First-principles data

compound  space group  method  result
B4 Ca1 Ir6 Y1  Pmmm, No. 47  r2SCAN  mean Ca Bader volume 12.1 Å3; mean Y Bader volume 13.7 Å3; mean Ir Bader volume 17.8 Å3; mean B Bader volume 6.7 Å3
Li2 O14 P4 Sn3  P-1, No. 2  r2SCAN  mean Li Bader volume 3.4 Å3; mean Sn Bader volume 22.3 Å3; mean P Bader volume 2.9 Å3; mean O Bader volume 16.6 Å3